CuInP2S6-type monolayer of CuBiP2S6 in its polar form, the polar form is taken with its dipole pointing up, in an applied vertical field D/ε0, positive upward, atoms held fixed, steps are vacuum above minus below, without the applied field's own drop by HSE06 on r2SCAN+rVV10 geometries (remark: not checked against measurements) -> electrostatic potential step Δφ at -2 V/nm -751.5 mV, electrostatic potential step Δφ at 0 V/nm 283.9 mV, electrostatic potential step Δφ at 2 V/nm 1319.3 mV